Simulation summary

1. Ge1 Si3 (space group P-4m2), vanadium at the Si position, at the 2g position of the ordered alloy, a site surrounded by 2 Si and 2 Ge atoms at 2.38 Å on average: DD-RSH-CAM distance from the V atom to its nearest neighbour, Si (charge 0) 2.48 Å, displacement of the V atom from the lattice site (charge 0) 0.09 Å, distance from the V atom to its nearest neighbour, Si (charge -1) 2.47 Å, displacement of the V atom from the lattice site (charge -1) 0.02 Å